Simulation summary

With r²SCAN+U+rVV10, we obtain for titanium vanadium oxide (TiV<sub>2</sub>O<sub>4</sub>) (#227) a modulus of rigidity of 66 GPa and an E of 178 GPa.